Simulation summary

We ran revPBE on Ti2ZrHfGe4Si4 [C2, #5] (remark: doubtful: it includes the strain energy of another functional's geometry) and found that its mixing energy relative to HfTiGe2Si2 and ZrTiGe2Si2 in the C2 structure is -0.060 meV/atom.